Within r²SCAN+rVV10, the (112) tetragonal CsAsTe surface in P-421c, tetragonal is found to have a specific surface energy of 0.23 J/m².
the (211) cubic CaCu3O4 surface in Pm-3n, cubic was studied in r2SCAN meta-GGA, where its work function equals 4.76 eV.
Within r²SCAN+rVV10, the (010) orthorhombic Ag2SnTeSe2 surface in Cmc21, orthorhombic (remark: perhaps lowered by a distortion) is found to have a specific surface energy of 0.31 J/m².
LiHoSe2 in R-3m (carriers: electrons) was studied in full matrix elements in PBEsol, on HSE06's bands, where its electron mobility μ_e (full matrix elements) equals 78 cm²/(V s).
Within r²SCAN+rVV10, monoclinic ZrSnSi2Se6 in Pc, monoclinic is found to have a magnetic moment of 0.00 μB per atom.
AgAuSiSe3 in P21/c was studied in r²SCAN's bands fitted to HSE06's (with spin-orbit coupling), where its HSE06+SOC band gap of the bands used equals 1.92 eV.
tetragonal GaAsO4 in I41md, tetragonal (temperature: 300, bands: hse06, carriers: electrons, doping: 19) was studied in AMSET (r²SCAN's bands fitted to HSE06's, with spin-orbit coupling), where its n-type Seebeck coefficient S (10¹⁹ cm⁻³, 300 K, AMSET) equals -114 μV/K, its AMSET-calculated power factor (PF) at 300 K, maximised over electron concentration equals 3.9 μW/(cm K²), its AMSET power factor at 300 K and optimal electron doping along the most favourable axis equals 4.4 μW/(cm K²), its thermoelectric power factor (PF) anisotropy ratio, best/worst axis, with electron doping optimised for the best axis (AMSET, T = 300 K) equals 1.2 and its zT_max (n-type, 300 K, assumed κ_lat) equals 0.11.
triclinic Si3As4O12 in P1, triclinic was studied in r2SCAN meta-GGA, where its calculated min. direct gap equals 4.32 eV and its calculated energy gap including spin-orbit interaction equals 4.26 eV.